First-principles data

Task: estimate the binary-encounter-Bethe (BEB) theory on G0W0 levels//ωB97X-D3(BJ) result for gaseous SnClBr2 (name: dibromochlorotin) (remark: this method missed its lab check).
Answer: peak total electron-impact ionization cross section 15.9 Å²

Q: What does binary-encounter-Bethe (BEB) theory on G0W0 levels//ωB97X-D3(BJ) give for gaseous NiCl2(py) (name: dichloro(pyridine)nickel) (remark: not checked against measurements)?
A: The peak total electron-impact ionization cross section is 22.2 Å² and the electron energy at the peak of the ionization cross section is 80 eV.

Task: estimate the binary-encounter-Bethe (BEB) theory on G0W0 levels//ωB97X-D3(BJ) result for gaseous BCl2(NEtMe) (name: dichloro(ethylmethylamino)borane) (remark: this method missed its lab check).
Answer: peak total electron-impact ionization cross section 19.4 Å²

Task: estimate the binary-encounter-Bethe (BEB) theory on Hartree-Fock orbitals with an ωB97M-V threshold result for gaseous AlH2(vinyl) (name: dihydrido(vinyl)aluminium) (remark: this method missed its lab check).
Answer: peak total electron-impact ionization cross section 8.70 Å²

Task: estimate the binary-encounter-Bethe (BEB) theory on Hartree-Fock orbitals with an ωB97M-V threshold result for gaseous SiHI2 (name: diiodosilyl radical) (remark: this method missed its lab check).
Answer: peak total electron-impact ionization cross section 14.1 Å²

Task: estimate the binary-encounter-Bethe (BEB) theory on Hartree-Fock orbitals with an ωB97M-V threshold result for gaseous As(OH)2 (name: dihydroxoarsenic) (remark: this method missed its lab check).
Answer: peak total electron-impact ionization cross section 6.95 Å²

Q: What does binary-encounter-Bethe (BEB) theory on G0W0 levels//ωB97X-D3(BJ) give for gaseous TaF5(NCMe) (name: (acetonitrile)pentafluorotantalum) (remark: not checked against measurements)?
A: The peak total electron-impact ionization cross section is 15.7 Å² and the electron energy at the peak of the ionization cross section is 104 eV.

Task: estimate the binary-encounter-Bethe (BEB) theory on G0W0 levels//ωB97X-D3(BJ) result for gaseous TiF2Cl (name: chlorodifluorotitanium) (remark: not checked against measurements).
Answer: peak total electron-impact ionization cross section 8.91 Å² and electron energy at the peak of the ionization cross section 90 eV

Task: estimate the binary-encounter-Bethe (BEB) theory on G0W0 levels//ωB97X-D3(BJ) result for gaseous Ni(CO)(PMe3) (name: carbonyl(trimethylphosphine)nickel) (remark: not checked against measurements).
Answer: peak total electron-impact ionization cross section 22.3 Å² and electron energy at the peak of the ionization cross section 80 eV

Q: What does binary-encounter-Bethe (BEB) theory on G0W0 levels//ωB97X-D3(BJ) give for gaseous ScMe2(OH) (name: hydroxodimethylscandium) (remark: not checked against measurements)?
A: The peak total electron-impact ionization cross section is 13.3 Å² and the electron energy at the peak of the ionization cross section is 72 eV.

Q: What does binary-encounter-Bethe (BEB) theory on G0W0 levels//ωB97X-D3(BJ) give for gaseous NH2Cl (name: chloroamine) (remark: this method missed its lab check)?
A: The peak total electron-impact ionization cross section is 6.20 Å².

Task: estimate the binary-encounter-Bethe (BEB) theory on G0W0 levels//ωB97X-D3(BJ) result for gaseous NbFCl3 (name: trichlorofluoroniobium) (remark: not checked against measurements).
Answer: peak total electron-impact ionization cross section 15.5 Å² and electron energy at the peak of the ionization cross section 75 eV

Task: estimate the binary-encounter-Bethe (BEB) theory on G0W0 levels//ωB97X-D3(BJ) result for gaseous TiCl3(acac) (name: (acetylacetonato)trichlorotitanium) (remark: not checked against measurements).
Answer: peak total electron-impact ionization cross section 29.2 Å² and electron energy at the peak of the ionization cross section 75 eV